rev-vdW-DF2 gives CHCH(O)CHC* + O* → CCHCH(C)O* + OH* on Ru(0001) a d(C–H) at the transition state for the bond being cleaved of 1.51 angstrom, a transition-state H–O distance for the bond being formed of 1.29 angstrom, a transition-state imaginary-mode wavenumber with immobile slab atoms, sign dropped of 1647 cm⁻¹, a q_Bader(ads) at the TS of -1.98 e and a ZPVE correction to the forward barrier height of -0.15 eV.
rev-vdW-DF2 predicts that the reaction CCHCHCHCHCC* → CCCHCHCHCC* + H* on Mo(110) has a d(C–H) at the transition state for the bond being cleaved of 1.53 angstrom, a transition-state imaginary-mode wavenumber with immobile slab atoms, sign dropped of 1016 cm⁻¹, a q_Bader(ads) at the TS of -2.71 e and a ZPVE correction to the forward barrier height of -0.18 eV.
rev-vdW-DF2 predicts that the reaction Rh(cod)(Cp)* → Rh(cyclo[CH2CH2CHCHCH2CHCHCH])(Cp)* + H* on Rh(111) precovered with 10.2 H per nm² (1.57 nm² cell, cod: 1,5-cyclooctadiene) has a d(C–H) at the transition state for the bond being cleaved of 1.57 angstrom, a transition-state imaginary-mode wavenumber with immobile slab atoms, sign dropped of 856 cm⁻¹, a q_Bader(ads) at the TS of 0.18 e and a ZPVE correction to the forward barrier height of -0.13 eV.